Computed values

Q: What does HSE06+D3 give for AlCl2I (C2/m) (remark: doubtful: it relaxed to a cell whose proportions differ from the given one's by over 8%)?
A: The calculated minimum vertical band gap is 5.051 eV.

Task: estimate the DFT-r2SCAN result for Al3GaC2O2 (Fmm2) (remark: doubtful).
Answer: hole conductivity effective mass (directional harmonic mean) 0.592 mₑ

Q: What does PET-OMat-S (machine-learned potential) give for the Co-Ti-Al compound Co4Ti3Al (Im-3m) (lattice fixed to that of Co4Ti3Fe) (remark: without LO-TO splitting)?
A: The highest optical phonon frequency at Γ is 325 1/cm.

Task: estimate the DFT-r2SCAN result for InGaAlSbP4 (Pm) (remark: doubtful: the cell and its end members may not have kept one structure).
Answer: ΔH_mix relative to InGaAl2P4 (Amm2) and InGaSb2P4 (Amm2) 58.01 meV/atom

Task: estimate the HSE12s result for ZrTi2Se6 (zirconium titanium selenide) (P-3m1) (-3.6% strain along [1-100], no Poisson relaxation).
Answer: near-Fermi-level density of states (DOS, window half-width ≈ 0.2 eV) 0.063 states/eV per atom

Task: estimate the DFT-r2SCAN result for CsBaCl3 (P4/mbm).
Answer: average high-frequency dielectric constant 2.434, direction-averaged n(0) 1.560 and optical anisotropy Δn (n_e − n_o) 0.019

Q: What does DFT-PBEsol give for Mn2N (manganese nitride) (P6_3/mmc)?
A: The E_f is -0.48 eV/atom.

Task: estimate the DFT-r2SCAN result for In5P3AsSb (R3m).
Answer: calculated VBM–CBM gap 0.00 eV